{"formula": "amorphous InGaZnO4 surface with OH at an areal density of 6.9 nm⁻²", "case": "surface Zn atom (bonded to 3 O, and to O of the adsorbate; 1.0 Å below the adsorbate-free surface's top heavy atom) beside the adsorbed product of the step O-Mg(C5H5)* + H2O → O-Mg(OH)* + CpH (earlier: MgCp2 binds at O-H and loses Cp as CpH), adsorbed at an areal density of 0.86/nm²", "xc": "HSE06 ΔSCF on r2SCAN+rVV10 geometries", "remark": "its lab check passed, but had no case like this; one small patch, and a learned potential made the glass; the surface is metastable, as it has a lower form; the product may have lower forms", "Zn 2p3/2 BE shift from the substrate signal [eV]": -0.10}
{"formula": "hydroxylated wurtzite ZnO(0001), with 5.6 bridging OH per nm²", "case": "surface Zn atom (bonded to 4 O; 1.2 Å below the adsorbate-free surface's top heavy atom; one of 3 alike) beside reacted SiCl4 (split into Cl3Si (on O) and Cl (on Zn)), coverage 0.92 per nm²", "xc": "HSE06 ΔSCF on r2SCAN+rVV10 geometries", "remark": "its lab check passed, but had no case like this; the slab has an unscreened polarization field; the slab's own field lowers the top's lines by roughly 0.2 eV against the substrate's; other products may be lower", "Zn 2p3/2 BE shift from the substrate signal [eV]": 0.62}